Computed values

| crystal | symmetry | method | result |
|---|---|---|---|
| Sr2PbMnBr8 | P2/m, #10 | r²SCAN+U+rVV10 | m*_h,b 0.85 m_e; m*_h (11° off [10−1]) 0.95 m_e; m*_h (14° off [101]) 3.5 m_e |
| chalcopyrite cadmium silicon diarsenide | - | r2SCAN | hole eff. mass (ab plane) 0.46 m_e; effective hole mass along the crystallographic c axis 0.17 m_e |
| SbI3Br2Cl6 | P-1, #2 | r²SCAN+rVV10 | m*_h (4° off [1−10]) 1.3 m_e; m*_h (14° off [110]) 5.9 m_e; m_h at 14° to the (001) plane normal 12 m_e |
| CaH4I2O10·4H2O | C2/c, #15 | r²SCAN+rVV10 | m_h at 9° to the (100) plane normal 7.9 m_e; m*_h,b 18 m_e; m* of holes at 9° from the c-axis 22 m_e |
| BiNi2SbO6 | R3, #146 | r²SCAN+U | hole eff. mass (ab plane) 4.7 m_e; effective hole mass along the crystallographic c axis 3.5 m_e |
| Bi2S6O21 | P-1 | r2SCAN | m*_h (4° off [10−1]) 29 m_e |
| Ba3Si2P4 | C2/c | r²SCAN+rVV10 | m*_h,b 0.50 m_e; m* of holes at 17° from the c-axis 1.4 m_e; m_h at 17° to the (100) plane normal 3.0 m_e |
| AlAm2TaO6 | I4/m, #87 | r2SCAN | hole eff. mass (ab plane) 3.2 m_e; effective hole mass along the crystallographic c axis 6.0 m_e |
| MnVO4 | Cm, #8 | r²SCAN+U | m*_h,b 1.9 m_e; effective hole mass along the crystallographic c axis 11 m_e |
| Tc3Se4I | P21/c, #14 | r²SCAN+rVV10 | hole effective mass at 20 degrees from the crystallographic a direction 0.80 m_e; m*_h,b 1.2 m_e; m*_h (11° off [101]) 1.4 m_e |
| PtC2N2H8Cl2 | P-1, #2 | r²SCAN+rVV10 | m*_h,b 0.28 m_e |
| Co2ZrGe4O12 | P4/nbm, #125 | r²SCAN+U | hole eff. mass (ab plane) 2.8 m_e; effective hole mass along the crystallographic c axis 3.2 m_e |
| Rb2C2 | Pnma | r2SCAN | m*_h,a 1.4 m_e; m*_h,b 6.3 m_e; effective hole mass along the crystallographic c axis 42 m_e |
| Mn5(SO3)2(SO4)(OH)4·2H2O | P21/m, #11 | r²SCAN+U | effective hole mass along the crystallographic c axis 17 m_e; m*_h,b 24 m_e; effective mass of holes normal to the (100) plane 46 m_e |
| plumbous oxide | Imm2, #44 | r²SCAN+rVV10 | m*_h,a 0.79 m_e; m*_h,b 1.4 m_e; effective hole mass along the crystallographic c axis 1.4 m_e |
| Sr5As3F | I4/mcm, #140 | r²SCAN+rVV10 | hole eff. mass (ab plane) 0.46 m_e; effective hole mass along the crystallographic c axis 2.5 m_e |
| C15H11BrF3NO2S | P21, #4 | r²SCAN+rVV10 | m*_h,b 49 m_e |
| BaGd2PdO5 | P4/mbm, #127 | r2SCAN | hole eff. mass (ab plane) 3.6 m_e; effective hole mass along the crystallographic c axis 2.6 m_e |
| Zn2CrF6 | P21/c | r²SCAN+U | m*_h (26° off [101]) 12 m_e |
| Cs2HfCl2F4 | C2/m, #12 | r²SCAN+rVV10 | m*_h,b 1.3 m_e; m_h* along [10−1] 26 m_e; m_h at 24° to the (001) plane normal 49 m_e |
| Li2Pb3Se4 | C2/m | r²SCAN+rVV10 | m_h at 14° to the (001) plane normal 0.28 m_e; m*_h,b 0.40 m_e; hole effective mass at 14 degrees from the crystallographic a direction 0.45 m_e |
| CaGeSe2 | Pmc21 | r2SCAN | m*_h,b 0.34 m_e; m*_h,a 0.40 m_e; effective hole mass along the crystallographic c axis 0.78 m_e |
| tetralithium diphosphate | C2/c, #15 | r2SCAN | m* of holes at 17° from the c-axis 5.4 m_e; m*_h,b 30 m_e; m_h at 17° to the (100) plane normal 45 m_e |
| CsGd2Ag3Te5 | Cmcm, #63 | r²SCAN+rVV10 | m*_h,a 0.21 m_e; effective hole mass along the crystallographic c axis 0.74 m_e; m*_h,b 1.6 m_e |
| LiAg2UCl8 | P2/m, #10 | r²SCAN+rVV10 | m*_h (13° off [101]) 5.5 m_e; m*_h,b 7.2 m_e; m*_h (10° off [10−1]) 32 m_e |
| C13H10F3N3O2 | P-1, #2 | r²SCAN+rVV10 | hole effective mass at 16 degrees from the crystallographic a direction 5.5 m_e; hole mass 15° off the (010) normal 14 m_e |
| gold(II) sulfate | C2/c, #15 | r2SCAN | m_h at 3° to the (100) plane normal 7.4 m_e; m*_h,b 9.3 m_e; m* of holes at 3° from the c-axis 14 m_e |
| Na2NbBr6 | R-3, #148 | r²SCAN+rVV10 | hole eff. mass (ab plane) 5.3 m_e; effective hole mass along the crystallographic c axis 2.9 m_e |
| CsS2IO8 | C2/m, #12 | r2SCAN | m*_h,b 2.9 m_e; m_h at 3° to the (001) plane normal 25 m_e |
| Ba8CoTi3Si8O32 | P4, #75 | r²SCAN+U | hole eff. mass (ab plane) 5.7 m_e; effective hole mass along the crystallographic c axis 7.8 m_e |
| Li2AgAsSe4 | I-4 | r²SCAN+rVV10 | hole eff. mass (ab plane) 1.3 m_e; effective hole mass along the crystallographic c axis 1.4 m_e |
| KMgMnCl5 | C2/c, #15 | r²SCAN+U+rVV10 | m*_h (11° off [101]) 3.1 m_e; m*_h (6° off [10−1]) 11 m_e |